Calculated properties

With r²SCAN+rVV10, against HSE06's band edges, we obtain for interstitial Zn in Ga4Sb3As (space group I-42m) a defect's donor level, below the conduction-band bottom of 0.55 eV and a defect's deepest level, from the nearer band edge of 0.32 eV.
With DFT-r2SCAN, we obtain for the (110) surface of orthorhombic Sc₅Rh₂Al₄ (space group Pbam, no. 55) a surface energy of 1.63 J/m².
Calculations on trigonal Hf₃Se₅ (space group P31m, no. 157) with r²SCAN+rVV10 yield a formation energy of -1.23 eV per atom.
With DFT-PBEsol, we obtain for Pr24Mg7Mo (space group P4/mmm) a density of 6.22 g/cm³, an energy above competing phases of 97 meV/atom and a states at Fermi level of 1.16 per eV per atom.
Calculations on the point defect Liᵢ in cubic In₈As₇P (space group F4̄3m, no. 216) with r²SCAN+rVV10 yield a binding energy of one added Li atom of 0.14 eV, a voltage for one added Li atom of 0.14 V, a volume that one added Li atom takes up of 16.4 Å³ and a change of the cell's net moment with one Li atom added of 0.00 μB.
Calculations on orthorhombic Sr₂Ag₂Al (space group Immm, no. 71) with DFT-r2SCAN yield a density of 5.10 g/cm³, an energy above competing phases of 5 meV/atom, a cohesive energy of 2.87 eV/atom and a states at Fermi level of 0.46 per eV per atom.
Calculations on the point defect V_O[0] in monoclinic CaLaFeTiO₆ (space group Pc, no. 7) with DFT-r2SCAN yield a change of the net moment by a vacancy of 0.47 μB.
With HSE06 with spin-orbit coupling, we obtain for tetragonal MgHgSi₂As₄ (space group I4̄, no. 82) a calculated band gap of 1.42 eV.
With DFT-r2SCAN, we obtain for the (116) surface of tetragonal CaHg₃Sn (space group I4mm, no. 107) (remark: perhaps lowered by a distortion) a surface energy of 0.34 J/m².
Calculations on a neutral Ti vacancy in SrCa3Ti4O12 (space group Pm) (Ti-rich) with DFT-r2SCAN yield a formation energy of 13.68 eV.
With r²SCAN+rVV10, we obtain for rhombohedral Ti₅Sn₂N₃ (space group R3̄m, no. 166) a volume of 13.2 Å³ per atom.
Calculations on monoclinic Ti₃CO₃ (space group P2₁/m, no. 11) with DFT-r2SCAN yield a bulk modulus of 167 GPa.